Simulation summary

Mn dopant at the coincidence-site-lattice interface between Ru(0001) and two stacked graphene sheets, area per solute 0.82 nm², commensurate at 13:16 surface cells, twist angle of 13.9°, in-plane strains of -1% and -1% in the graphene / RPBE+D4 (remark: not checked against measurements; an idealized interface, with no sites tried inside the graphene; its dispersion energy is unsure; its electronic state is unsure) / solute segregation energy to the lowest-energy site from a substitutional site in bulk Ru (negative if bound): -0.45 eV
interfacial Mg in the Ru(0001)/N-TiN(111) coincidence interface (N-terminated TiN), solute occupying the most open Ru site, one per 1.01 nm², surface cells matched 16:13, rotated by 13.9°, TiN strained 0.3% and 0.3% / r2SCAN (remark: not checked against measurements; an idealized interface, with no sites tried inside the TiN) / solute segregation energy, referenced to a substitutional site in bulk Ru (negative values favour segregation): -0.43 eV
hcp Ru (112̄2)[11̄00] symmetric tilt grain boundary containing Pt, solute swapped for a Ru atom 1.2 Å from the plane of the boundary, one per 0.95 nm² of boundary area / r2SCAN (remark: this method missed its lab check) / solute segregation energy, referenced to a substitutional site in bulk Ru (negative values favour segregation): -0.07 eV